Simulation summary

Ta6W3Mo(010) surface in P21/m / r2SCAN / work function 4.81 eV
MoNiP2(10-12) surface in P63/mmc, spin-restricted / r2SCAN / work function 4.85 eV
CaAcIn(11-23) surface in P63/mmc / PBEsol / work function 2.98 eV
Sr2Fe2Ge2N(001) surface in C2/m / r2SCAN / work function 2.66 eV
Zr5S2(20-1) surface in C2/c / r²SCAN+rVV10 / work function 3.71 eV
Sc5O2(22-1) surface in C2/c / r2SCAN / work function 3.33 eV
TcIr2(001) surface in Cmcm / r2SCAN / work function 5.33 eV
Cu3Au-type TiIr3(211) surface / r2SCAN / work function 4.65 eV
TiP-type ZrAs in P63/mmc, (10-10) surface / r2SCAN / work function 4.07 eV
Sc4Sb3Se(01-18) surface in R-3m / r²SCAN+rVV10 / work function 3.88 eV
ScAs(10-10) surface in P63/mmc / r2SCAN / work function 4.94 eV
ThHfN2 in R-3m, (10-14) surface / r2SCAN / work function 1.98 eV
LiMgIrAl(110) surface in F-43m / r2SCAN / work function 4.04 eV
Cr2Rh3(107) surface in I4/mmm / r2SCAN / work function 4.43 eV
Zr5Ge4(0001) surface in P63/mcm / r2SCAN / work function 3.65 eV
Mo3Se4 in R-3, (21-31) surface / r2SCAN / work function 5.32 eV
Au2TiAl(111) surface in Fm-3m / r²SCAN+rVV10 / work function 4.67 eV
La3Pd4Al7 in C2/m, (100) surface / r²SCAN+rVV10 / work function 3.20 eV
Zr5Sn3B in P63/mcm, (10-10) surface / r2SCAN / work function 4.33 eV
Cu7Ge(100) surface in P21/m / r2SCAN / work function 4.50 eV
Zr2MoSi2 in P4/mbm, (221) surface / r2SCAN / work function 4.05 eV
BaPd3Sn(110) surface in Imma / r2SCAN / work function 3.65 eV
Fe5Co4 in I4/mmm, (210) surface / r2SCAN / work function 4.28 eV
Y2Cu3Si(110) surface in Pmm2 / r2SCAN / work function 3.15 eV
Zr2Ti2C3(101) surface in C2/m / r2SCAN / work function 3.47 eV
WPd7(112) surface in I4/mmm / PBEsol / work function 4.94 eV
VNi4Ge(110) surface in C2/m / r2SCAN / work function 4.80 eV
Pd3Cu3Ga2(112) surface in P-4m2 / r2SCAN / work function 4.82 eV
Heusler LiAg2Sn in Fm-3m, (331) surface / r2SCAN / work function 3.93 eV
Ti2Ge in Pnma, (010) surface / r2SCAN / work function 3.68 eV
Hf2TaC2(10-1) surface in C2/c / r2SCAN / work function 3.63 eV
full-Heusler Ni2NbGa(110) surface, spin-restricted / PBEsol / work function 4.40 eV